DFT results

We ran LDA on FeSeTe in Pmn2$_1$, No. 31 and found that its energy of mixing ΔE$_{mix}$ (reference states: FeTe$_2$ and FeSe$_2$, both in space group Pnnm) is 34.60 meV per atom.
When ordered FeTe$_{0.5}$Se$_{1.5}$ in Pm, No. 6 is calculated with rSCAN (remark: doubtful: it includes the strain energy of another functional's geometry), the energy of mixing ΔE$_{mix}$ (reference states: FeTe$_2$ and FeSe$_2$, both in space group Pnnm) is 30.72 meV per atom.